crystal, case, theory, remark, result
clean TiN(100), "reaction Ru(tmm)(CO)3 → Ru(tmm)(CO)2* + CO* (Ru(tmm)(CO)3 = tricarbonyl(trimethylenemethane)ruthenium) at a full inhibitor layer of 1,3-dimethylimidazol-2-ylidene (bound by IMe → C5H7N2* + ½ H2; 3.4 per nm²), less one molecule per cell,, 1.78 nm² cell", rev-vdW-DF2//r2SCAN+rVV10, not checked against measurements; a higher saddle may lie on the way; an unconfirmed saddle; its electronic state is in doubt, "E_TS relative to the separated reactants 0.92 eV; energy barrier with respect to the adsorbed state 1.47 eV; E_TS(inhibited) − E_TS(uninhibited), each at its best site 1.22 eV"
Ru(0001) with a (2×2) overlayer of 0.25 ML O in hcp hollow sites, "reaction MoO2Cl2 → MoO2Cl* + Cl* at a full inhibitor layer of butanethiol (bound by BuSH → C4H9S* + ½ H2; 5.7 per nm²), 1.76 nm² cell", optB88-vdW//r2SCAN+rVV10, "not checked against measurements; from a constrained structure, not a true saddle; the inhibitors move aside, over an unknown barrier; the top may be a constrained point on the way into the layer", E_TS relative to the separated reactants 1.22 eV
clean Cu(111), "reaction HfCp(OMe)3 → Hf(C5H5)(OMe)2* + OMe* (HfCp(OMe)3 = (cyclopentadienyl)trimethoxohafnium) at a full inhibitor layer of acetic acid (bound by AcOH → C2H3O2* + ½ H2; 6.7 per nm²), less one molecule per cell,, 1.48 nm² cell", optB88-vdW//r2SCAN+rVV10, "not checked against measurements; the inhibitors move aside, over an unknown barrier", "E_TS relative to the separated reactants 0.13 eV; energy barrier with respect to the adsorbed state 1.07 eV; E_TS(inhibited) − E_TS(uninhibited), each at its best site 0.50 eV; reaction energy to the adsorbed products, relative to the separated reactants -0.88 eV"
bare W(110), "reaction [C4H9S]* + HfCp2Cl2 → Cl* + [C4H9S]Hf(C5H5)2Cl (HfCp2Cl2 = dichlorobis(cyclopentadienyl)hafnium) at a full inhibitor layer of butanethiol (bound by BuSH → C4H9S* + ½ H2; 6.1 per nm²), less one molecule per cell,, 1.48 nm² cell", optB88-vdW//r2SCAN+rVV10, "not checked against measurements; from a constrained structure, not a true saddle; the reference layer relaxed to a lower form", E_TS relative to the separated reactants 4.38 eV; energy barrier with respect to the adsorbed state 5.21 eV
amorphous SiO2 with 4.1 OH per nm², "reaction Ru(tmm)(CO)3 → Ru(tmm)(CO)2* + CO (Ru(tmm)(CO)3 = tricarbonyl(trimethylenemethane)ruthenium) at a full inhibitor layer of octylphosphonic acid (bound by OctPO3H2 + OH* → PC8H18O3* + H2O; 4.1 per nm²), less one molecule per cell,, 1.45 nm² cell", optB88-vdW//r2SCAN+rVV10, "not checked against measurements; a higher saddle may lie on the way; from a constrained structure, not a true saddle; one patch of a glass that a learned potential made; the reference layer relaxed to a lower form; the slab has a lower form", "E_TS relative to the separated reactants 1.71 eV; energy barrier with respect to the adsorbed state 2.48 eV; E_TS(inhibited) − E_TS(uninhibited), each at its best site 1.01 eV"
a-HfO2 slab with 6.7 surface OH per nm², "reaction O-H* + Hf(NMe2)4 → O-Hf(NMe2)3* + HNMe2 (Hf(NMe2)4 = tetrakis(dimethylamido)hafnium) at a full inhibitor layer of 1,2-ethanedithiol (bound by ethanedithiol + OH* → C2H5S2* + H2O; 3.3 per nm²), 1.19 nm² cell", optB88-vdW//r2SCAN+rVV10, "not checked against measurements; from a constrained structure, not a true saddle; one patch of a glass that a learned potential made", "E_TS relative to the separated reactants 0.61 eV; energy barrier with respect to the adsorbed state 1.65 eV; E_TS(inhibited) − E_TS(uninhibited), each at its best site 2.62 eV"